First-principles data

- AlMe2Cl adsorbed on amorphous SiO2 with 2.1 OSiMe3 and 2.1 OH per nm², undissociated, 0.69 molecules/nm²: CCSD(T)-corrected RPA+rSE//r²SCAN+rVV10 (remark: not checked against measurements; distant slab atoms move, so it may depend on the cell's size; one small patch, and a learned potential made the glass; counts from the monomer, though the vapour can be largely dimers; the surface is metastable, as it has a lower form) adsorption energy (negative if bound) -1.32 eV